PBEsol, quasi-harmonic to first order run on WOs₃ [No. 194] finished: mean linear thermal expansion at 300 K by PBEsol = 5.1 10⁻⁶/K, mean linear thermal expansion from 300 to 1000 K by PBEsol = 5.3 10⁻⁶/K, mean Grüneisen parameter at 300 K by PBEsol = 2.15, thermal pressure coefficient at 300 K by PBEsol = 6.04 MPa/K
DFT (r2SCAN) run on Au₃Hg [No. 221] finished: formation energy = 0.04 eV/atom [experiment: Au3Hg (phase not stated): formation enthalpy -2.5 kJ/mol]
DFT (r2SCAN) run on LaPt2O4 [P42/mmc] finished: contrast of the reflectance between polarisations at 633 nm = 12 points, mean ε2 of the transitions between bands from 800 to 2500 nm = 6.1, mean absorption of a small sphere in water from 700 to 1350 nm = 29.0 μm² per μm³, mean absorption of a small sphere in water from 400 to 700 nm = 7.6 μm² per μm³
r2SCAN+rVV10 run on LiBiSe₂(210) surface [No. 227] finished: surface energy = 0.54 J/m2
r2SCAN with the gap of HSE06, with independent particles run on calcium pyrovanadate (Ca₂V₂O₇) [No. 12] finished: film's extinction coefficient k at 193 nm = 0.93, film's refractive index n at 193 nm = 1.87
r2SCAN+rVV10 run on LuInN2 [R-3m] finished: volume = 12.9 Å³/atom
DFT (r2SCAN) run on Pb₂SnGeS₄(011̄5) surface [No. 160] finished: surface energy = 0.17 J/m2
r2SCAN+U run on TiV₂O₆ [No. 38] (remark: the magnetic order is undecided) finished: largest atomic moment = 0.82 μB, magnetisation = 0.00 T, lead of parallel spins over the best other order = -1 meV per magnetic atom